* In₇Sn₃ [P6₃mc]: DFT (LDA) N(E) within ~0.4 eV of EF 0.518 states/eV per atom
* La₂SnGe₂ [P4/mbm], neutral vacancy on the Sn sublattice, 30-atom cell: DFT (r2SCAN) N(E) within ~0.4 eV of EF 0.422 states/eV per atom
* MgY₃Pd₂CuAl₂ [Amm2], neutral Cu-on-Pd antisite defect, 36-atom cell: DFT (r2SCAN) N(E) within ~0.4 eV of EF 0.593 states/eV per atom
* ZrCu7Al5 [C2]: EV93 N(E) within ~0.4 eV of EF 0.293 states/eV per atom
* CaAu5GaGe [Imm2]: DFT-PBEsol N(E) within ~0.4 eV of EF 0.358 states/eV per atom, ω_max(Γ) of the simulation cell 230.8 cm⁻¹
* TiRh₅ [Cmmm]: r2SCAN+rVV10 N(E) within ~0.4 eV of EF 0.965 states/eV per atom
* Co2NiCu [P3m1], neutral Co vacancy (next to 9 Co and 3 Ni), 36-atom cell: DFT-PBEsol N(E) within ~0.4 eV of EF 0.932 states/eV per atom, degree of spin polarisation around EF -52.81 %, M_tot per cell 31.87 μB, maximum local spin moment 1.712 μB
* Ba5LaO6 [C2/m], neutral Ba vacancy (site 2 of 3), 36-atom cell: BEEF-vdW N(E) within ~0.4 eV of EF 0.130 states/eV per atom
* Zr₂Pt₃NiSi₄ [P-4m2]: DFT (r2SCAN) N(E) within ~0.4 eV of EF 0.349 states/eV per atom
* FeBiO₄ [I4₁md], neutral Bi-on-Fe antisite defect, 36-atom cell: DFT-PBEsol N(E) within ~0.4 eV of EF 0.265 states/eV per atom, degree of spin polarisation around EF -24.48 %, M_tot per cell 14.11 μB, maximum local spin moment 2.576 μB
* Ti2VMo2 [R-3m]: DFT-PBEsol N(E) within ~0.4 eV of EF 1.226 states/eV per atom
* GeSiC₃ [Cm], neutral vacancy on the Ge sublattice (site 1 of 2), 50-atom cell: GFN1-xTB (tight binding) N(E) within ~0.4 eV of EF 0.107 states/eV per atom
* ordered NiGe₀.₂₅Si₀.₇₅ [Cmc2₁], Al replacing Si (next to 6 Ni and 2 Si), 16.7% Al: DFT (r2SCAN) N(E) within ~0.4 eV of EF 0.256 states/eV per atom
* HfAs [R3m], neutral C interstitial, 28-atom cell: r2SCAN+SOC N(E) within ~0.4 eV of EF 0.269 states/eV per atom
* SrLaSi₄ [I-4m2]: DFT (r2SCAN) N(E) within ~0.4 eV of EF 0.293 states/eV per atom
* Ti₃AsSe₃ [P6₃/m]: TM N(E) within ~0.4 eV of EF 0.679 states/eV per atom